Task: estimate the r2SCAN result for SiC (F-43m) (in uniaxial strain normal to (110), lateral lattice held).
Answer: length of the most stretched Si–C bond at 0% tensile strain 1.886 Å, length of the most stretched Si–C bond at 1.2% tensile strain 1.898 Å, length of the most stretched Si–C bond at 3% tensile strain 1.918 Å, length of the most stretched Si–C bond at 6% tensile strain 1.953 Å, length of the most stretched Si–C bond at 9% tensile strain 1.990 Å and length of the most stretched Si–C bond at 12% tensile strain 2.028 Å